DFT results

compound  symmetry  functional  m_h* (harmonic average over directions) [m0]  Voigt–Reuss–Hill shear modulus [GPa]  aggregate Young's modulus Y (VRH) [GPa]  maximum zone-centre vibrational frequency of the computational cell [1/cm]  ΔH_mix relative to Na2HgSnSe4 (I-4) and Na2HgSnS4 (I-4) [meV atom⁻¹]  VRH Poisson's ratio
Na2HgSnSe2S2  C2, monoclinic  PBEsol  0.532  6.62  18.26  330.5  1.749  0.379